DFT results

crystal, case, functional, remark, activation barrier with respect to the separately adsorbed reactants [eV]
reaction IrCl(CO)3* + Zn* → Ir(CO)3* + ZnCl* on the Ir(111) surface, -, r2SCAN+rVV10//rev-vdW-DF2, the same calculation in rev-vdW-DF2 missed its lab check; a lower minimum lies just before the saddle; the top lies below the separated reactants or products, -0.16
reaction CCHCH2CO* + O* → CCHCHCO* + OH* on the Ru(0001) surface, -, r2SCAN+rVV10//rev-vdW-DF2, the same calculation in rev-vdW-DF2 missed its lab check, 1.39
conversion of adsorbed AlH(CH3)2 and adsorbed TaCl5 into adsorbed AlH(CH3)2Cl and adsorbed TaCl4 on Al-terminated Al3Ta(110), -, r2SCAN+rVV10//rev-vdW-DF2, the same calculation in rev-vdW-DF2 missed its lab check, 0.51
the reaction AlBr* + H* → Al* + HBr* on Al-terminated Al3Ti(110), -, RPBE//rev-vdW-DF2, "only an estimate, as no saddle converged", 1.77
reaction CH2CH* + O* → CH2C* + OH* on the Ni(111) surface, -, RPBE//rev-vdW-DF2, -, 1.09
adsorbate reaction SiF* + H* ⟶ HF* + Si* on the (211) surface of rhodium, -, rev-vdW-DF2, this method missed its lab check, 1.89
elementary step *N(CH3)2 + *HCOOH → *HN(CH3)2 + *HCOO on the W(110) surface, -, r2SCAN+rVV10//rev-vdW-DF2, the same calculation in rev-vdW-DF2 missed its lab check, 0.65
step Al(CH3)(ad) + H(ad) → CH4(ad) + Al(ad) on the Mo (110) facet, -, optB88-vdW//rev-vdW-DF2, "the same calculation in rev-vdW-DF2 missed its lab check; only an estimate, as no saddle converged", 1.45
reaction MoO2Cl2* + H* → MoO2Cl* + HCl* on Mo/Si-terminated tetragonal MoSi2(110), -, RPBE//rev-vdW-DF2, "probably too high; only an estimate, as no saddle converged", 1.29
Langmuir–Hinshelwood step TiF* + H* → Ti* + HF* on the N/Ti-terminated (100) face of TiN, -, r2SCAN+rVV10//rev-vdW-DF2, the same calculation in rev-vdW-DF2 missed its lab check; a structure isn't fully relaxed; freeing the products takes more than this barrier; a reactant or product has no intact minimum, 2.16
reaction Ni(tmeda)Cl* + AlH3Cl* → NiH(tmeda)Cl* + AlH2Cl* on Al/Ni-terminated NiAl(110), tmeda: tetramethylethylenediamine, optB88-vdW//rev-vdW-DF2, "the same calculation in rev-vdW-DF2 missed its lab check; the path may rise further; only an estimate, as no saddle converged; further bonds break past the saddle", 2.37
elementary step NH3* + F* → NH2* + HF* on Al/Ir-terminated IrAl(110), -, rev-vdW-DF2, this method missed its lab check; a lower minimum lies just before the saddle, 1.08
surface reaction Al(CH3CH(CH2)CH3)3(ads) + Ti(CH3)Cl3(ads) → Al(CH3CH(CH2)CH3)3Cl(ads) + Ti(CH3)Cl2(ads) on Al-terminated γ-TiAl(110), -, r2SCAN+rVV10//rev-vdW-DF2, "the same calculation in rev-vdW-DF2 missed its lab check; the saddle is only one stage's, and another may be higher; DFT didn't follow the whole path; the slab's lower magnetic state isn't used", 0.75
RuCl2(CO)3(a) + SiCl3(a) → RuCl(CO)3(a) + SiCl4(a) step at the ruthenium/silicon-terminated (110) plane of RuSi with the CsCl crystal structure, -, rev-vdW-DF2, "this method missed its lab check; only an estimate, as no saddle converged; further bonds break past the saddle; the top lies below the separated reactants or products", 0.44
surface reaction MoO2(NH2)Br2(ads) + H(ads) → MoO2(NH2)Br(ads) + HBr(ads) on Mo/N-terminated β-Mo2N(001), -, optB88-vdW//rev-vdW-DF2, "the same calculation in rev-vdW-DF2 missed its lab check; a much lower path may exist; only an estimate, as no saddle converged", 1.73
the reaction Hf(N(CH3)2)2(NH)* + H* → Hf(N(CH3)2)(NH)* + HN(CH3)2* on Hf/N-terminated HfN(100), -, r2SCAN+rVV10//rev-vdW-DF2, "the same calculation in rev-vdW-DF2 missed its lab check; the program warned about an electronic state; the saddle is only one stage's, and another may be higher; DFT didn't follow the whole path", 2.93
elementary step cyclo[C(O)CH2CH2CHCHCH2CH2CH]* + O* -> cyclo[C(O)CH2CHCHCHCH2CH2CH]* + OH* on the Cu(111) surface, -, optB88-vdW//rev-vdW-DF2, the same calculation in rev-vdW-DF2 missed its lab check, 0.58
the reaction H2* + Cl* → HCl* + H* on Ni/Si-terminated NiSi(111), -, r2SCAN+rVV10//rev-vdW-DF2, the same calculation in rev-vdW-DF2 missed its lab check, 1.20
reaction CH3N(CH2)CHCN(CH3)CH3* + O* → CH3N(CH)CHCN(CH3)CH3* + OH* on the Co(0001) surface, -, RPBE//rev-vdW-DF2, -, 1.30
"Ta(NH2)F2_ad + H_ad → Ta(NH2)F_ad + HF_ad on TaN(10-11) (ε phase, N-terminated)", -, optB88-vdW//rev-vdW-DF2, the same calculation in rev-vdW-DF2 missed its lab check; freeing the products takes more than this barrier; a reactant or product has no intact minimum, 2.76
surface reaction Si2H6(ads) + F(ads) → SiH3SiH2(ads) + HF(ads) on the Si-terminated (011) surface of MnP-type RhSi (lattice parameters b < a < c), -, rev-vdW-DF2, "this method missed its lab check; the barrier may be far too high, as the path may not begin at the reactant's lowest pose; probably too high; only an estimate, as no saddle converged", 1.02
SiN(CH3)2* + H* → HN(CH3)2* + Si* step on the Si-terminated (10-12) facet of NbSi2, -, RPBE//rev-vdW-DF2, "the saddle is only one stage's, and another may be higher; DFT didn't follow the whole path", 1.43
reaction Co(Me-amd)* + H* → Co* + HMe-amd* on Al/Co-terminated CoAl(110), "HMe-amd: N,N'-dimethylacetamidine, Me-amd: N,N'-dimethylacetamidinate", rev-vdW-DF2, this method missed its lab check; the program warned about an electronic state, 1.40
the reaction H2O* + O* → 2 OH* on Al/Rh-terminated RhAl(110), -, optB88-vdW//rev-vdW-DF2, the same calculation in rev-vdW-DF2 missed its lab check, 0.33
the reaction AlH3* + ScCl3* → AlH3Cl* + ScCl2* on Al/Sc-terminated Al3Sc(111), -, r2SCAN+rVV10//rev-vdW-DF2, "the same calculation in rev-vdW-DF2 missed its lab check; the saddle is only one stage's, and another may be higher; DFT didn't follow the whole path; the top lies below the separated reactants or products", 0.61
WCl5* + SiCl3* → WCl4* + SiCl4* step on the (112) surface of tetragonal WSi2 with Si termination, -, RPBE//rev-vdW-DF2, the saddle is mainly another motion than the bond's breaking; a reactant or product has no intact minimum; further bonds break past the saddle, 1.90